DFT results

Crystal & Symmetry & System & experimental value & Functional & Remark & Result \\
\hline
ordered AgIn$_{0.5}$Ga$_{0.5}$Te$_{2}$ & I-42m & 300 K & - & r2SCAN+rVV10 & - & κ$_{lat}$ 1.5 W/(m K); lattice thermal conductivity κ$_{pure}$ of isotopically pure material 1.5 W/(m K); lattice thermal conductivity at a crystallite size of 100 nm 1.1 W/(m K); lattice contribution to the thermal diffusivity 1.2 mm²/s; isochoric heat capacity per unit volume 1.27 MJ/(m³ K); anharmonic linewidth/frequency (heat-capacity-weighted, %) 4.5 \\
Ba$_{4}$BiSbO & I4mm & 600 K & - & r2SCAN+rVV10 & - & κ$_{lat}$ 0.68 W/(m K); lattice thermal conductivity κ$_{pure}$ of isotopically pure material 0.68 W/(m K); lattice thermal conductivity at a crystallite size of 100 nm 0.59 W/(m K); lattice contribution to the thermal diffusivity 0.60 mm²/s; isochoric heat capacity per unit volume 1.12 MJ/(m³ K); anharmonic linewidth/frequency (heat-capacity-weighted, %) 7.3 \\
GaGeO3 & P-31m & at 600 K & - & r2SCAN meta-GGA & - & phononic part of the thermal conductivity for heat flow along the crystallographic a axis 13 W/(m K); lattice thermal conductivity along the b axis 13 W/(m K); lattice part of the thermal conductivity along c 8.7 W/(m K) \\
theta-AlF$_{3}$ & - & 300 K & AlF3 (phase not stated): thermal conductivity = 0.31 W/(m K) (cross-plane, 0.194-0.544 um film on sapphire) & r2SCAN meta-GGA & - & κ$_{lat}$ 4.6 W/(m K); lattice thermal conductivity κ$_{pure}$ of isotopically pure material 4.6 W/(m K); lattice thermal conductivity at a crystallite size of 100 nm 4.1 W/(m K); lattice contribution to the thermal diffusivity 1.7 mm²/s; isochoric heat capacity per unit volume 2.64 MJ/(m³ K); anharmonic linewidth/frequency (heat-capacity-weighted, %) 2.0 \\
cinnabar-type HgSe & - & 300 K & HgSe (F-43m): thermal conductivity = 0.01 W/(cm K), or 1 W/(m K) (300 K, lattice part) & r2SCAN+rVV10 & - & κ$_{lat}$ 0.66 W/(m K); lattice thermal conductivity κ$_{pure}$ of isotopically pure material 0.66 W/(m K); lattice thermal conductivity at a crystallite size of 100 nm 0.57 W/(m K); lattice contribution to the thermal diffusivity 0.43 mm²/s; isochoric heat capacity per unit volume 1.54 MJ/(m³ K); anharmonic linewidth/frequency (heat-capacity-weighted, %) 4.1 \\
PbAlIO6 & P312 & at 600 K & - & r2SCAN meta-GGA & - & κ$_{lat}$ 2.8 W/(m K); lattice thermal conductivity κ$_{pure}$ of isotopically pure material 2.8 W/(m K); lattice thermal conductivity at a crystallite size of 100 nm 2.4 W/(m K); lattice contribution to the thermal diffusivity 0.99 mm²/s; isochoric heat capacity per unit volume 2.80 MJ/(m³ K); anharmonic linewidth/frequency (heat-capacity-weighted, %) 2.8 \\
MgTaNbO$_{6}$ & P2$_{1}$2$_{1}$2 & 300 K & - & r2SCAN meta-GGA & - & κ$_{lat}$ 5.8 W/(m K); lattice thermal conductivity κ$_{pure}$ of isotopically pure material 5.8 W/(m K); lattice thermal conductivity at a crystallite size of 100 nm 3.7 W/(m K); lattice contribution to the thermal diffusivity 2.2 mm²/s; isochoric heat capacity per unit volume 2.69 MJ/(m³ K); anharmonic linewidth/frequency (heat-capacity-weighted, %) 1.5 \\
BiCu$_{3}$S$_{4}$ & I-42m & 300 K & - & r2SCAN meta-GGA & metallic, and in good metals electrons carry most of the heat; the lattice part leaves out scattering by electrons, so may be too high & κ$_{lat}$ 2.8 W/(m K); lattice thermal conductivity κ$_{pure}$ of isotopically pure material 2.8 W/(m K); lattice thermal conductivity at a crystallite size of 100 nm 1.8 W/(m K); lattice contribution to the thermal diffusivity 1.4 mm²/s; isochoric heat capacity per unit volume 1.91 MJ/(m³ K); anharmonic linewidth/frequency (heat-capacity-weighted, %) 2.6 \\
YAM (Y$_{4}$Al$_{2}$O$_{9}$) & - & 600 K & - & r2SCAN meta-GGA & - & phononic part of the thermal conductivity for heat flow along the crystallographic a axis 1.7 W/(m K); lattice thermal conductivity along the b axis 1.7 W/(m K); lattice part of the thermal conductivity along c 1.4 W/(m K) \\
MgGaAlTe$_{4}$ & I-4 & 600 K & - & r2SCAN+rVV10 & - & κ$_{lat}$ 2.2 W/(m K); lattice thermal conductivity κ$_{pure}$ of isotopically pure material 2.3 W/(m K); lattice thermal conductivity at a crystallite size of 100 nm 1.5 W/(m K); lattice contribution to the thermal diffusivity 1.8 mm²/s; isochoric heat capacity per unit volume 1.27 MJ/(m³ K); anharmonic linewidth/frequency (heat-capacity-weighted, %) 2.4 \\
Ca$_{3}$AlN$_{3}$ & Cmce & 300 K & - & r2SCAN meta-GGA & - & κ$_{lat}$ 4.5 W/(m K); lattice thermal conductivity κ$_{pure}$ of isotopically pure material 4.5 W/(m K); lattice thermal conductivity at a crystallite size of 100 nm 3.3 W/(m K); lattice contribution to the thermal diffusivity 1.9 mm²/s; isochoric heat capacity per unit volume 2.31 MJ/(m³ K); anharmonic linewidth/frequency (heat-capacity-weighted, %) 2.5 \\
Ba3BP3O12 & Ibca & at 300 K & - & r2SCAN meta-GGA & - & phononic part of the thermal conductivity for heat flow along the crystallographic a axis 1.1 W/(m K); lattice thermal conductivity along the b axis 0.86 W/(m K); lattice part of the thermal conductivity along c 0.70 W/(m K) \\
Cu$_{2}$Sc$_{2}$Ge$_{4}$O$_{13}$ & P2$_{1}$/m & 300 K & - & r2SCAN meta-GGA & - & phononic part of the thermal conductivity for heat flow along the crystallographic a axis 3.1 W/(m K); lattice thermal conductivity along the b axis 3.1 W/(m K); lattice part of the thermal conductivity along c 4.6 W/(m K) \\
Zn$_{2}$GaV$_{3}$O$_{8}$ & R-3 & 300 K & - & r2SCAN+U & - & phononic part of the thermal conductivity for heat flow along the crystallographic a axis 23 W/(m K); lattice thermal conductivity along the b axis 23 W/(m K); lattice part of the thermal conductivity along c 24 W/(m K) \\
Ce$_{4}$O$_{4}$S$_{3}$ & Pbam & 300 K & - & r2SCAN meta-GGA & - & κ$_{lat}$ 1.9 W/(m K); lattice thermal conductivity κ$_{pure}$ of isotopically pure material 1.9 W/(m K); lattice thermal conductivity at a crystallite size of 100 nm 1.5 W/(m K); lattice contribution to the thermal diffusivity 0.94 mm²/s; isochoric heat capacity per unit volume 2.04 MJ/(m³ K); anharmonic linewidth/frequency (heat-capacity-weighted, %) 3.2 \\
BaMnSe$_{2}$ & P2$_{1}$/c & 300 K & - & r2SCAN+rVV10 & - & phononic part of the thermal conductivity for heat flow along the crystallographic a axis 1.2 W/(m K); lattice thermal conductivity along the b axis 1.6 W/(m K); lattice part of the thermal conductivity along c 1.7 W/(m K) \\
La$_{2}$InSbO$_{7}$ & Imma & 600 K & - & r2SCAN meta-GGA & - & phononic part of the thermal conductivity for heat flow along the crystallographic a axis 2.2 W/(m K); lattice thermal conductivity along the b axis 2.9 W/(m K); lattice part of the thermal conductivity along c 2.3 W/(m K) \\
Cu$_{2}$ZnSnTe$_{2}$Se$_{2}$ & C2 & 300 K & - & r2SCAN+rVV10 & - & phononic part of the thermal conductivity for heat flow along the crystallographic a axis 6.8 W/(m K); lattice thermal conductivity along the b axis 7.1 W/(m K); lattice part of the thermal conductivity along c 7.2 W/(m K) \\
BaZn$_{2}$(AsO$_{4}$)$_{2}$ & R-3 & 600 K & - & r2SCAN meta-GGA & - & κ$_{lat}$ 1.3 W/(m K); lattice thermal conductivity κ$_{pure}$ of isotopically pure material 1.3 W/(m K); lattice thermal conductivity at a crystallite size of 100 nm 1.2 W/(m K); lattice contribution to the thermal diffusivity 0.45 mm²/s; isochoric heat capacity per unit volume 2.90 MJ/(m³ K); anharmonic linewidth/frequency (heat-capacity-weighted, %) 7.1 \\
TlPO4 & Cmcm & at 600 K & - & r2SCAN meta-GGA & - & phononic part of the thermal conductivity for heat flow along the crystallographic a axis 2.2 W/(m K); lattice thermal conductivity along the b axis 1.2 W/(m K); lattice part of the thermal conductivity along c 1.7 W/(m K) \\
Ca$_{3}$Cu$_{2}$O$_{5}$ & Immm & 600 K & - & r2SCAN meta-GGA & - & phononic part of the thermal conductivity for heat flow along the crystallographic a axis 3.5 W/(m K); lattice thermal conductivity along the b axis 4.6 W/(m K); lattice part of the thermal conductivity along c 3.6 W/(m K) \\
Mg$_{3}$Nb$_{2}$O$_{8}$ & Cmce & 300 K & - & r2SCAN meta-GGA & - & phononic part of the thermal conductivity for heat flow along the crystallographic a axis 9.8 W/(m K); lattice thermal conductivity along the b axis 7.1 W/(m K); lattice part of the thermal conductivity along c 9.8 W/(m K) \\
Cs$_{5}$GeAs$_{3}$ & Pnma & 300 K & - & r2SCAN+rVV10 & - & phononic part of the thermal conductivity for heat flow along the crystallographic a axis 0.29 W/(m K); lattice thermal conductivity along the b axis 0.36 W/(m K); lattice part of the thermal conductivity along c 0.26 W/(m K) \\
ScAlCO & R-3m & 300 K & - & r2SCAN meta-GGA & - & phononic part of the thermal conductivity for heat flow along the crystallographic a axis 17 W/(m K); lattice thermal conductivity along the b axis 17 W/(m K); lattice part of the thermal conductivity along c 17 W/(m K) \\
Sr4CaF10 & I4/m & at 600 K & - & r2SCAN meta-GGA & - & phononic part of the thermal conductivity for heat flow along the crystallographic a axis 2.6 W/(m K); lattice thermal conductivity along the b axis 2.6 W/(m K); lattice part of the thermal conductivity along c 2.7 W/(m K) \\
aluminogermanate sodalite Na$_{4}$Al$_{3}$Ge$_{3}$O$_{12}$I & - & 300 K & - & r2SCAN meta-GGA & - & κ$_{lat}$ 2.8 W/(m K); lattice thermal conductivity κ$_{pure}$ of isotopically pure material 2.8 W/(m K); lattice thermal conductivity at a crystallite size of 100 nm 1.8 W/(m K); lattice contribution to the thermal diffusivity 1.5 mm²/s; isochoric heat capacity per unit volume 1.81 MJ/(m³ K); anharmonic linewidth/frequency (heat-capacity-weighted, %) 2.6 \\
K$_{2}$Mg$_{3}$Cl$_{8}$ & C2/m & 300 K & - & r2SCAN+rVV10 & - & κ$_{lat}$ 1.6 W/(m K); lattice thermal conductivity κ$_{pure}$ of isotopically pure material 1.6 W/(m K); lattice thermal conductivity at a crystallite size of 100 nm 1.3 W/(m K); lattice contribution to the thermal diffusivity 1.1 mm²/s; isochoric heat capacity per unit volume 1.49 MJ/(m³ K); anharmonic linewidth/frequency (heat-capacity-weighted, %) 4.5 \\
ordered Ba$_{0.25}$Ca$_{0.75}$Te & P6$_{3}$/mmc & 300 K & - & r2SCAN+rVV10 & - & phononic part of the thermal conductivity for heat flow along the crystallographic a axis 3.3 W/(m K); lattice thermal conductivity along the b axis 3.3 W/(m K); lattice part of the thermal conductivity along c 3.2 W/(m K) \\
NaTa$_{3}$O$_{8}$ & Ibam & 300 K & - & r2SCAN meta-GGA & - & phononic part of the thermal conductivity for heat flow along the crystallographic a axis 4.0 W/(m K); lattice thermal conductivity along the b axis 3.0 W/(m K); lattice part of the thermal conductivity along c 2.4 W/(m K) \\
NiV2O6 & P-1 & at 600 K & - & r2SCAN+U & - & phononic part of the thermal conductivity for heat flow along the crystallographic a axis 3.3 W/(m K); lattice thermal conductivity along the b axis 3.0 W/(m K); lattice part of the thermal conductivity along c 3.4 W/(m K) \\
B-V2O5 & C2/c & at 300 K & V2O5 (Pmmn): thermal conductivity = 4.4 W/(m K) (298 K) & r2SCAN meta-GGA & - & phononic part of the thermal conductivity for heat flow along the crystallographic a axis 9.0 W/(m K); lattice thermal conductivity along the b axis 6.5 W/(m K); lattice part of the thermal conductivity along c 5.9 W/(m K) \\
ordered BaTe$_{0.5}$Se$_{0.5}$ & R-3m & 300 K & - & r2SCAN+rVV10 & - & phononic part of the thermal conductivity for heat flow along the crystallographic a axis 5.4 W/(m K); lattice thermal conductivity along the b axis 5.4 W/(m K); lattice part of the thermal conductivity along c 6.2 W/(m K) \\